{"formula": "Si(001)-(2×1) with SB steps having rebonded edges and H passivation away from the reaction site", "case": "reaction GeCl4(g) → GeCl3* + Cl* (dissociative adsorption) at two neighbouring rebonded atoms at a step's foot (bare Si and bare Si), A = 4.73 nm² per surface cell", "xc": "transition-state theory on HSE06-D3(BJ)//r2SCAN+rVV10", "remark": "r2SCAN+rVV10 missed its lab check on barriers; a lower path may exist", "log10 of the rate coefficient in s⁻¹ for crossing the barrier out of the adsorbed state at 1000 °C": 12.0}
{"formula": "α-cristobalite SiO2(101) with 4.9 Q3 silanols (single Si-OH) per nm²", "case": "reaction O-Mg(C5H5)* + NH3 → O-Mg(NH2)* + CpH (co-reactant's ligand exchange; following O-H* + MgCp2 → O-Mg(C5H5)* + CpH; the grafted Mg is bonded to one O and one OH of the surface), A = 1.63 nm² per surface cell", "xc": "transition-state theory on RPBE//r2SCAN+rVV10", "remark": "r2SCAN+rVV10 missed its lab check on barriers", "log10 of the rate coefficient in s⁻¹ for crossing the barrier out of the adsorbed state at 400 °C": 4.9}
{"formula": "otherwise H-passivated Si(001)-2×1 surface", "case": "reaction CH3* + H* → CH4(g) (recombinative desorption) at neighbouring atoms of two dimers in one row (Ge-CH3 and Ge-H), A = 2.36 nm² per surface cell", "xc": "transition-state theory on r2SCAN+rVV10", "remark": "this method missed its lab check on barriers; a state with two lone dangling bonds may have a lower, spin-polarized form", "base-10 logarithm of the rate constant (s⁻¹) at 400 °C, with the start of the path as the reference state": -5.1, "base-10 logarithm of the rate constant (s⁻¹) at 600 °C, with the start of the path as the reference state": -0.9, "base-10 logarithm of the rate constant (s⁻¹) at 800 °C, with the start of the path as the reference state": 1.7, "base-10 logarithm of the rate constant (s⁻¹) at 1000 °C, with the start of the path as the reference state": 3.6}